(110)-oriented inverse perovskite La3InN surface, outermost layer half a plane of La, subsurface LaInN by r2SCAN+rVV10 -> surface energy per unit area 1.2 J/m^2
(101)-oriented Pr3NS3 surface (No. 62), outermost layer half a plane of S, subsurface half a plane of S and Pr by r²SCAN -> surface energy per unit area 0.6 J/m^2
(10-10)-oriented Sr3Cr2MoO9 surface (No. 164), outermost layer half a plane of O, subsurface SrCrO, 2 O and SrMoO by r2SCAN+U -> surface energy per unit area 1.3 J/m^2
(001)-oriented SrLaGaS4 surface (No. 11), outermost layer Sr, subsurface S by r2SCAN+rVV10 -> surface energy per unit area 0.6 J/m^2
(31-1)-oriented Fe3Pd4 surface (No. 12), outermost layer Fe3Pd4, subsurface Fe3Pd4 by r²SCAN -> surface energy per unit area 1.6 J/m^2
La12MgIn3 (P4/mmm), (114) surface, ending in La12MgIn3 over La12MgIn3 by r²SCAN -> surface energy per unit area 0.8 J/m^2
(010)-oriented Hg(OH)F surface (No. 19), outermost layer OF, subsurface Hg2H2 by r²SCAN -> surface energy per unit area 0.2 J/m^2
(010)-oriented Ba2TiOF6 surface (No. 9), outermost layer F, subsurface BaF by r²SCAN -> surface energy per unit area 0.5 J/m^2
Sr5Si3 (I4/mcm), (001) surface, ending in half a plane of Si over 2 Sr by r²SCAN -> surface energy per unit area 0.8 J/m^2
Bi2TiO5 (Pnma), (101) surface, ending in O over Ti and 2 O by r²SCAN -> surface energy per unit area 0.7 J/m^2
(001)-oriented YIrSi2 surface (No. 71), outermost layer half a plane of Y, subsurface 2 Si by r²SCAN -> surface energy per unit area 1.6 J/m^2
(210)-oriented NbCrP surface (No. 62), outermost layer P, subsurface Nb by r²SCAN -> surface energy per unit area 1.8 J/m^2
(010)-oriented La6PS5 surface (No. 12), outermost layer La2S2, subsurface La2PS by r2SCAN+rVV10 -> surface energy per unit area 1.2 J/m^2
(100)-oriented Nb9WO25 surface (No. 5), outermost layer O, subsurface Nb, O (out of NbO), half a plane of O, Nb (out of NbO), O, O and O by r2SCAN+U -> surface energy per unit area 0.9 J/m^2
(100)-oriented cubic spinel ZnGa2O4 surface, outermost layer half a plane of Zn, subsurface 2 O by r²SCAN -> surface energy per unit area 1.4 J/m^2
(010)-oriented CrB-type YGe surface (No. 63), outermost layer Y, subsurface Ge by r²SCAN -> surface energy per unit area 1.0 J/m^2
(001)-oriented LaNiSn2 surface (No. 63), outermost layer LaNiSn2, subsurface LaNiSn2 by r²SCAN -> surface energy per unit area 0.9 J/m^2
(001)-oriented TiAuGa2 surface (No. 123), outermost layer half a plane of Ga, subsurface TiAu by r²SCAN -> surface energy per unit area 1.6 J/m^2
(10-10)-oriented GdCuO2 surface (No. 194), outermost layer CuO2, subsurface 2 Gd by r²SCAN -> surface energy per unit area 0.8 J/m^2
(001)-oriented ZnInAlO4 surface (No. 63), outermost layer half a plane of In, subsurface O by r²SCAN -> surface energy per unit area 1.6 J/m^2
(210)-oriented YSi surface (No. 62), outermost layer Si, subsurface Y by r²SCAN -> surface energy per unit area 1.2 J/m^2
(110)-oriented MgF2 surface (No. 60), outermost layer F, subsurface Mg by r²SCAN -> surface energy per unit area 0.8 J/m^2
(010)-oriented epsilon-AuSn2 surface, outermost layer Sn, subsurface Au by r²SCAN -> surface energy per unit area 0.7 J/m^2
CaGe(PO4)2 (C2/m), (101) surface, ending in 2 O over 2 O and P by r²SCAN -> surface energy per unit area 0.8 J/m^2